Crystal	Space group	Functional	Result
BaLa4Sb2	P4/mmm	PBE	density 5.99 g/cm³; energy above competing phases 63 meV/atom; cohesive energy 4.17 eV/atom; states at Fermi level 1.51 per eV per atom
(110) chalcopyrite MgSiP2 surface	I-42d	r2SCAN+rVV10	ionization energy 5.7 eV